First-principles data

| crystal | symmetry | system | theory | result | measured |
|---|---|---|---|---|---|
| ordered Hg0.4Zn0.6S0.4Te0.6 | #160 | under uniaxial strain of +3% in the [1-100] direction | N12 | ΔE vs. the undeformed cell 2.649 meV atom⁻¹; stress along the uniaxial loading direction (positive for tension) 1.127 GPa | - |
| kesterite Cu2ZnSiS4 | I-4 | - | HSE06 | calculated Eg^dir 3.035 eV | Cu2ZnSiS4 (wurtz-stannite, Pmn21): smallest direct gap = 3.32 eV (300 K) |
| EuSe2 | #139 | - | MACE-MPA-0 (machine-learned potential) | Debye temperature ΘD from the average sound velocity 224.2 K | - |
| CoNi5Ge3 | #38 | - | PBEsol | N(E) within ~0.2 eV of EF 0.626 states/eV per atom; near-EF spin polarization -3.12 %; maximum atom-resolved spin moment 0.516 μB | - |